formula  symmetry  method  calculated band gap [eV]
Lu2UO6  Immm  HSE06  2.82